Calculated properties

With r²SCAN, we obtain for an O atom (bonded to 3 In; to 3 In and 1 Ga without the defect; 1.60 Å from the defect) at an O vacancy (charge +2; the missing O was bonded to 2 In and 1 Zn; nearest metals In at 1.9 Å, In at 2.3 Å, Zn at 2.4 Å, Ga at 3.4 Å and Ga at 3.5 Å) in am-InGaZnO4 (remark: such values missed their lab check; a learned potential made the glass; includes a lasting rearrangement of the glass) a ¹⁷O QCC (C_Q) of 5.80 MHz and an electric field gradient asymmetry parameter of 0.17.